First-principles data

Q: What does HSE06 at r2SCAN's lattice give for C on O's site next to Sr on Hf's site in HfO2 (space group Pca21) (charge -1, at a 3-fold site of O, C1 symmetry, local vibrational mode: the 2nd highest of 2, an asymmetric Hf-C-Hf stretch) (remark: its lab check passed, but had no case like this; may lie within the host's longitudinal optical band)?
A: The harmonic wavenumber ν̃ is 808 cm^-1.

Q: What does r2SCAN+rVV10 give for the band of the antisymmetric N-H stretch of weakly hydrogen-bonded NH2 bonded to Hf and Si (one mode per cell) at the reacting site after the step N-H* + HfCl4 → N-HfCl3* + HCl on low-cristobalite SiO2(101) (NH2 coverage: 4.9 nm⁻²) (1.6 nm² surface cell) (remark: such values missed their lab check in r2SCAN+rVV10; one of several forms of this termination; the product may have lower forms)?
A: The band position (harmonic approximation) is 3478 cm^-1 and the harmonic band position after H → D exchange is 2553 cm^-1.

Task: estimate the GGA-PBEsol result for the band of the C-O stretch of CO bonded to W (2 modes per cell) at the reacting site after the step W(CO)6 → W(CO)5* + CO* on clean Mo(110) (1.1 nm² surface cell) (remark: such values missed their lab check in r2SCAN+rVV10; the product may have lower forms).
Answer: harmonic freq. (intensity-weighted avg.) 2048 cm^-1

Task: estimate the r2SCAN+rVV10 result for the band of the antisymmetric C-H stretch of CH3 bonded to C (2 modes per cell) at the reacting site after the step Si-H* + Ru(EtCp)(dmpd) → Si-Ru(EtCp)* + Hdmpd (dmpd = 2,4-dimethylpentadienyl) on Si(100)-(2×1), with one H on each dimer atom (1.2 nm² cell) (remark: the product may have lower forms).
Answer: harmonic freq. (intensity-weighted avg.) 3095 cm^-1, anharmonic wavenumber ν̃_anh (Morse approximation) 2966 cm^-1 and harmonic band position after H → D exchange 2292 cm^-1

Q: What does rev-vdW-DF2 give for the band of the Ga-O stretch of O bonded to Ga and Si (one mode per cell) at the reacting site after the step O-SiH3* + H2O → O-SiH2(OH)* + H2 (earlier: SiH3(NiPr2) binds at O-H and loses NiPr2 as HNiPr2) on amorphous InGaZnO4 with 6.9 OH per nm² (1.2 nm² cell) (remark: such values missed their lab check in r2SCAN+rVV10; one small patch, and a learned potential made the glass; the product may have lower forms)?
A: The band position (harmonic approximation) is 516 cm^-1.